Q: What does rev-vdW-DF2 give for the reaction cyclo[CH2CH2CH2CHCH]* → cyclo[CH2CH2CHCHCH]* + H* on Si/Ti-terminated C54-TiSi2(131) (axes a < b < c) (remark: this method missed its lab check)?
A: The reaction barrier measured from the adsorbed reactant is 0.56 eV and the transition-state energy referenced to the vapour-phase reactant is -0.71 eV.

Q: What does RPBE give for a regular Si-O bond near the interface of HfO2/nitrided SiO2 on Si(001) (1.4 Å into the amorphous SiO2 from interface 2, the first interface of SiO2 with HfO2, total charge 0, reaction: Si-O + H2 → Si-H + H-O) (remark: one path at one site in one model; an end point may not be fully relaxed; the path dips below its start; the reactants have a lower arrangement; not checked against measurements)?
A: The IS energy referenced to the separated reactants, neutral site and gas-phase H2 is 0.44 eV.